Calculated properties

[HSE] Al8AsP3Sb4 (R-3m) (remark: doubtful: it includes the strain energy of another functional's geometry): formation energy referenced to the R3̄m phases of Al₂AsSb and Al₂PSb = 2.756 meV atom⁻¹
[PET-MAD-S 1.6 (machine-learned potential)] Al₄AsPSb₂ (P2/m): formation energy referenced to the R3̄m phases of Al₂AsSb and Al₂PSb = 5.180 meV atom⁻¹